* Zr2NbIr9 (P4/mmm, #123): r²SCAN Fermi-level density of states 0.50 per eV per atom
* TiTaGeC (P63mc, #186): r²SCAN Fermi-level density of states 0.47 per eV per atom
* Ba3Fe2NbO9 (P-3m1, #164): r²SCAN+U Fermi-level density of states 0.10 per eV per atom
* Pd16SbP5 (P-1, #2): r²SCAN Fermi-level density of states 0.39 per eV per atom
* RuAgSn4 (I4/mcm, #140): r²SCAN Fermi-level density of states 0.39 per eV per atom
* TaNbC (C2/m): r²SCAN Fermi-level density of states 0.23 per eV per atom
* La2Au4GaSi3 (P-4m2): r²SCAN Fermi-level density of states 0.36 per eV per atom
* Dy2Co2Al (Immm, #71): r²SCAN Fermi-level density of states 0.71 per eV per atom
* Y5Si2Sb2 (Cmce): r²SCAN+rVV10 Fermi-level density of states 0.70 per eV per atom
* Hf4TiRu5 (P4/mmm, #123): r²SCAN Fermi-level density of states 0.19 per eV per atom
* MnRh2IrS8 (P2/m, #10): r²SCAN Fermi-level density of states 0.51 per eV per atom
* Mo2CoNi (Pmm2, #25): r²SCAN Fermi-level density of states 0.68 per eV per atom
* BaLaAu2Sn2 (P-3m1, #164): r²SCAN Fermi-level density of states 0.44 per eV per atom
* Sc3Ru3GeP2 (P-62m): r²SCAN Fermi-level density of states 0.27 per eV per atom
* Ti7Al6 (R-3m): r²SCAN Fermi-level density of states 0.59 per eV per atom
* YAu2Zn (Fm-3m): r²SCAN Fermi-level density of states 0.47 per eV per atom